First-principles data

crystal & space group & case & theory & remark & result \\
\hline
CsCl-type ruthenium monoaluminide & - & at p = 10 GPa & r2SCAN & - & density of states within about 0.2 eV of the Fermi level 0.715 states/eV per atom; mean Fermi velocity 6.086 10⁵ m/s; Drude plasma energy (mean over directions) 8.319 eV; resistivity times mean free path, ρλ (mean over directions) 5.386 10⁻¹⁶ Ω m² \\
A15 Mo$_{3}$Al & No. 223 & with the lattice vectors of Mo$_{3}$Si & PBEsol & doubtful & density of states within about 0.2 eV of the Fermi level 0.384 states/eV per atom \\
CaF2-type PtGa$_{2}$ & - & - & PBE & - & density of states within about 0.2 eV of the Fermi level 0.417 states/eV per atom; mean Fermi velocity 9.791 10⁵ m/s \\
rocksalt yttrium monosulphide & No. 225 & - & SCAN & - & density of states within about 0.2 eV of the Fermi level 0.421 states/eV per atom; mean Fermi velocity 9.312 10⁵ m/s \\
CuAl3 & Pm-3m & - & WC & - & density of states within about 0.2 eV of the Fermi level 0.357 states/eV per atom; mean Fermi velocity 12.15 10⁵ m/s \\
B32 NaIn & - & biaxially strained by +2.4% in the (001) plane & PBEsol & - & density of states within about 0.2 eV of the Fermi level 0.236 states/eV per atom; mean Fermi velocity 7.416 10⁵ m/s; Drude plasma energy (mean over directions) 3.777 eV; Drude plasma energy (in the basal plane) 3.951 eV; Drude plasma energy (along c) 3.402 eV; resistivity times mean free path, ρλ (mean over directions) 28.42 10⁻¹⁶ Ω m² \\
TiWCuNi & F-43m & - & PBEsol & - & density of states within about 0.2 eV of the Fermi level 1.334 states/eV per atom; mean Fermi velocity 2.097 10⁵ m/s; spin polarisation near the Fermi level -5.33 %; largest spin moment on one atom 0.194 μB \\
AgCuAl2 & P3m1 & - & r2SCAN+SOC & doubtful & density of states within about 0.2 eV of the Fermi level 0.249 states/eV per atom \\
hcp cadmium metal & No. 194 & +4.5% shear deformation between [0001] and [11$\bar{2}$0] & r2SCAN & - & density of states within about 0.2 eV of the Fermi level 0.239 states/eV per atom; mean Fermi velocity 13.54 10⁵ m/s; Drude plasma energy (mean over directions) 7.950 eV; resistivity times mean free path, ρλ (mean over directions) 11.97 10⁻¹⁶ Ω m²; energy relative to the unstrained cell 1.794 meV/atom; shear stress 0.702 GPa \\
C49 zirconium disilicide & - & - & r2SCAN & - & density of states within about 0.2 eV of the Fermi level 0.205 states/eV per atom \\
CaCu$_{2}$Si$_{2}$ & No. 139 & - & PBE & - & density of states within about 0.2 eV of the Fermi level 0.310 states/eV per atom \\
D022 VAl3 & I4/mmm & - & r2SCAN & doubtful & density of states within about 0.2 eV of the Fermi level 0.158 states/eV per atom \\
TaAlRu$_{2}$ & No. 123 & - & r2SCAN+rVV10 & - & density of states within about 0.2 eV of the Fermi level 0.202 states/eV per atom; mean Fermi velocity 5.011 10⁵ m/s \\
rhombohedral MgCuO2 & #160 & - & r2SCAN & - & density of states within about 0.2 eV of the Fermi level 0.704 states/eV per atom; mean Fermi velocity 1.985 10⁵ m/s \\
YGa$_{2}$ & No. 191 & biaxially strained by +2.4% in the (0001) plane & r2SCAN & - & density of states within about 0.2 eV of the Fermi level 0.459 states/eV per atom; mean Fermi velocity 6.229 10⁵ m/s; Drude plasma energy (mean over directions) 5.045 eV; Drude plasma energy (in the basal plane) 4.947 eV; Drude plasma energy (along c) 5.236 eV; resistivity times mean free path, ρλ (mean over directions) 12.91 10⁻¹⁶ Ω m² \\
Hf$_{2}$ZrCN$_{2}$ & No. 164 & - & RPBE & - & density of states within about 0.2 eV of the Fermi level 0.267 states/eV per atom \\
CsCl-type ScCd & - & - & LDA & - & density of states within about 0.2 eV of the Fermi level 1.100 states/eV per atom; mean Fermi velocity 3.137 10⁵ m/s; shear modulus (Hill average) 37.82 GPa; Young's modulus (Hill average) 98.84 GPa; elastic constant C11 106.3 GPa; elastic constant C12 74.64 GPa \\
TaNbC & No. 156 & - & PBE & - & density of states within about 0.2 eV of the Fermi level 0.280 states/eV per atom; mean Fermi velocity 3.559 10⁵ m/s \\
hcp La & P63/mmc & -2.25% biaxial strain in the (10-10) plane, other dimensions held & WC & - & density of states within about 0.2 eV of the Fermi level 1.773 states/eV per atom \\
Ti$_{2}$HfCN$_{2}$ & No. 139 & - & r2SCAN & - & density of states within about 0.2 eV of the Fermi level 0.363 states/eV per atom; shear modulus (Hill average) 198.0 GPa; Young's modulus (Hill average) 477.1 GPa; elastic constant C11 501.3 GPa; elastic constant C12 153.7 GPa; elastic constant C13 125.6 GPa \\
purple plague (AuAl$_{2}$) & No. 225 & - & AM05 & - & density of states within about 0.2 eV of the Fermi level 0.298 states/eV per atom; mean Fermi velocity 11.08 10⁵ m/s \\
TaNbC2 & P4/mmm & - & PBE & - & density of states within about 0.2 eV of the Fermi level 0.343 states/eV per atom; mean Fermi velocity 8.531 10⁵ m/s \\
NaCl-type lanthanum monotelluride & - & at p = 1.5 GPa & PBE & - & density of states within about 0.2 eV of the Fermi level 0.699 states/eV per atom; mean Fermi velocity 6.373 10⁵ m/s; Drude plasma energy (mean over directions) 4.907 eV; resistivity times mean free path, ρλ (mean over directions) 13.86 10⁻¹⁶ Ω m² \\
RuIrAlCu & P3m1 & - & PBE & - & density of states within about 0.2 eV of the Fermi level 0.650 states/eV per atom; mean Fermi velocity 3.759 10⁵ m/s \\
WMoN2 & P-6m2 & - & r2SCAN & - & density of states within about 0.2 eV of the Fermi level 0.514 states/eV per atom; mean Fermi velocity 6.353 10⁵ m/s; Drude plasma energy (mean over directions) 7.684 eV; Drude plasma energy (in the basal plane) 7.324 eV; Drude plasma energy (along c) 8.358 eV; resistivity times mean free path, ρλ (mean over directions) 5.622 10⁻¹⁶ Ω m² \\
HfTaCu$_{2}$ & No. 187 & with the lattice vectors of TiTaCu$_{2}$ & PBEsol & - & density of states within about 0.2 eV of the Fermi level 0.679 states/eV per atom; mean Fermi velocity 3.402 10⁵ m/s; Drude plasma energy (mean over directions) 4.792 eV; Drude plasma energy (in the basal plane) 4.732 eV; Drude plasma energy (along c) 4.910 eV; resistivity times mean free path, ρλ (mean over directions) 11.53 10⁻¹⁶ Ω m² \\
Al2Ti & Immm & - & LDA (VWN)+SOC & - & density of states within about 0.2 eV of the Fermi level 0.977 states/eV per atom; mean Fermi velocity 3.188 10⁵ m/s \\
lithium osmate (LiOsO$_{3}$) & No. 161 & with the lattice vectors of LiNbO$_{3}$ & LDA & - & density of states within about 0.2 eV of the Fermi level 0.645 states/eV per atom \\
osmium(IV) oxide (OsO$_{2}$) & No. 136 & at p = 7.5 GPa & PBEsol & - & density of states within about 0.2 eV of the Fermi level 0.454 states/eV per atom; shear modulus (Hill average) 80.43 GPa; Young's modulus (Hill average) 224.1 GPa; elastic constant C11 355.7 GPa; elastic constant C12 344.1 GPa; elastic constant C13 270.6 GPa \\
Ta$_{3}$TiC$_{4}$ & No. 65 & - & r2SCAN & - & density of states within about 0.2 eV of the Fermi level 0.290 states/eV per atom \\
kotulskite (PdTe) & P63/mmc & -1.2% uniaxial strain along [0001] & PBE+SOC & - & density of states within about 0.2 eV of the Fermi level 0.502 states/eV per atom; mean Fermi velocity 5.611 10⁵ m/s \\
TiRhCuAl & No. 99 & - & PBEsol & - & density of states within about 0.2 eV of the Fermi level 0.752 states/eV per atom; mean Fermi velocity 3.207 10⁵ m/s; shear modulus (Hill average) 70.23 GPa; Young's modulus (Hill average) 185.1 GPa; elastic constant C11 247.3 GPa; elastic constant C12 117.1 GPa \\